o-Hf0.5Zr0.5O2(100) on a-SiO2, Hf atom (bonded to 6 O at 2.00 to 2.64 Å and 1 F at 2.12 Å; bonded to the added F; 0.7 Å into the orthorhombic Hf0.5Zr0.5O2 from the interface) at an O vacancy with added F (charge 0; spin moment 1 μB; 0.7 Å into the orthorhombic Hf0.5Zr0.5O2 from the interface) in a stack
functional: hybrid DFT (HSE06)
remark: one small model of the interface; the alloy is an ordered stand-in
q_Hf (IAO, ground state): 1.68 e